First-principles data

Calculations on tetragonal Ba2TiGeO6 (P4/mmm) (using the Ba2ZrGeO6 cell parameters) with evGW0@PBEsol yield an E_onset (α = 10 μm⁻¹) of 4.380 eV, a R(589 nm) of 14.52 %, a refractive index n (λ = 589 nm) of 2.231, an optical constant k at λ = 589 nm of 0.000, a refractive index n (λ = 193 nm) of 1.789 and an optical constant k at λ = 193 nm of 0.901.
With HISS, we obtain for triclinic C7H9NO2Se (P1) a CBM effective mass of 2.33 m₀.
Calculations on tetragonal ZrNbGa (I4/mmm) with DFT-r2SCAN yield a ΔHf of -0.52 eV/atom.
With DFT (LDA), we obtain for hexagonal niobium monosulfide (NbS) (P-6m2) (ε_biax = -2% in the (10-10) plane) a density of states N(E) averaged over approximately EF ± 0.2 eV of 0.596 states/eV per atom and a mean carrier speed at the Fermi energy of 5.752 10⁵ m/s.
With PET-OMAD-S+D3(BJ) (machine-learned potential), we obtain for delafossite cuprous aluminate (R-3m) (uniaxial strain ∥ [1-100]: +3%) a strain-induced change in total energy of 7.179 meV atom⁻¹ and a stress along the uniaxial loading direction (positive for tension) of 7.729 GPa.
Experimentally, TiTe2 (P-3m1) has a formation enthalpy of -50.9 kcal/mol. With MS-B86bl, we obtain for hexagonal titanium ditelluride (TiTe2) (P6_3mc) (remark: doubtful: it includes the strain energy of another functional's geometry) a ΔHf of -0.73 eV/atom.
Calculations on tetragonal NbPd5Si (P4/mmm) with PET-OMat-S (machine-learned potential) yield a C44 of 71.04 GPa, a ν (Hill average) of 0.350, a vL (polycrystal) of 5.014 km/s, an aggregate shear-wave velocity VS of 2.410 km/s and a Debye temperature from elastic constants of 322.9 K.
With PET-OMat-S (machine-learned potential), we obtain for L10 iron platinum (P4/mmm) (+3% shear, axes [110] and [001]) a strain-induced change in total energy of 4.187 meV atom⁻¹ and a shear stress of 3.201 GPa.
With DFT-HSE06, we obtain for orthorhombic MnFe3PtPd (Pmm2) a computed band gap of 0.00 eV.
With DFT (LDA), we obtain for rhombohedral Sc2Ru3Co (R-3m) a bulk elastic modulus of 214 GPa.
Calculations on tetragonal Cs4RbAuO2Se (P4/mmm) with SevenNet-l3i5 (machine-learned potential) (remark: without LO-TO splitting) yield a highest-frequency Γ mode without LO–TO splitting of 522 1/cm.
Calculations on MnP-type molybdenum monoarsenide (uniaxial strain ∥ [010]: +0.75%) with DFT-r2SCAN yield a density of states N(E) averaged over approximately EF ± 0.2 eV of 0.539 states/eV per atom, a strain-induced change in total energy of 0.539 meV atom⁻¹ and a stress along the uniaxial loading direction (positive for tension) of 1.316 GPa.
Calculations on ScIrAl (P-62m) with DFT-PBEsol yield a density of states N(E) averaged over approximately EF ± 0.2 eV of 0.664 states/eV per atom.
With DFT-HSE06, we obtain for monoclinic LiCd2GaSe3S (Cm) (Cm ordering, 50% unlike pairs) an atomic volume of 25.2 Å³/atom.
With DFT-PBEsol, we obtain for tetragonal TiTa4Cr5 (P4/mmm) an atomic volume of 14.2 Å³/atom.
Calculations on orthorhombic TaWMo4CuIr (Pmm2) with HISS (remark: doubtful: the average over energy may be far from the value at the Fermi level itself, and can even change the other way) yield a density of states N(E) averaged over approximately EF ± 0.2 eV of 0.632 states/eV per atom.